Computed values

NbTi2 (space group I4/mmm, No. 139), (001) surface, 8.7 Å thick; HISS (remark: doubtful: it includes the strain energy of another functional's geometry); γ_surf 1.66 J m-2
InCdSbS (space group R3m, No. 160), copper substituting for cadmium (Cu_Cd), substitution level 1/7; r2SCAN; unit-cell parameter a 4.364 angstrom; cell length c 21.47 angstrom; doped-site bond distance d_avg, averaged over the 4 nearest neighbours 2.467 angstrom; lattice volume change on a per-atom basis -3.117 %
Al3Ag4 (space group Immm, No. 71), neutral silver vacancy (V_Ag) (next to 6 Ag and 6 Al), Ag-rich environment, 35 atoms per supercell; PET-OMat-S (machine-learned potential); ΔE_f 0.74 eV
CaNaClBr2 (space group Cmcm, No. 63); HSE06+SOC; calculated maximum bandgap in the neighbourhood of the Fermi energy 5.393 eV; calculated energy separation between the highest filled and lowest empty states 5.393 eV
CrB-type NbB, platinum substituting for niobium (Pt_Nb), substitution level 1/14; r2SCAN; substitutional energy 2.43 eV
Sr2SiGeF2 (space group Cm); HSEsol (remark: doubtful: it includes the strain energy of another functional's geometry); mixing enthalpy with respect to R-3m SrGeF and R-3m SrSiF 3.666 meV per atom
Ge7C (space group Pm, No. 6), aluminum substituting for germanium (Al_Ge) (site 3 of 7), substitution level 1/28; LDA; electronic DOS in a window of about ±0.4 eV centered on the Fermi energy 0.125 states/eV per atom
InCuAu2 (space group I4/mmm, No. 139), (100) surface, 6.3 Å thick; PBEsol; electronic DOS in a window of about ±0.2 eV centered on the Fermi energy 0.331 states/eV per atom
ZnCu4Ca2Ge3 (space group P-4m2, No. 115), neutral germanium vacancy (V_Ge) (5-fold site), 30 atoms per supercell; HSE06; electronic DOS in a window of about ±0.4 eV centered on the Fermi energy 0.325 states/eV per atom
TaHfSc2C4 (space group P2/m, No. 10), neutral scandium on the hafnium site (Sc_Hf), 32 atoms per supercell; PBEsol; electronic DOS in a window of about ±0.4 eV centered on the Fermi energy 0.356 states/eV per atom
LaYRu2Zn (space group Cm), Hf substituting for Y, 1 in 6; r2SCAN+SOC (remark: doubtful: it includes the strain energy of another functional's geometry); substitutional energy 0.23 eV
Co5Si (space group P4/mmm, No. 123); PBEsol; magnetization M 1.04 μB per atom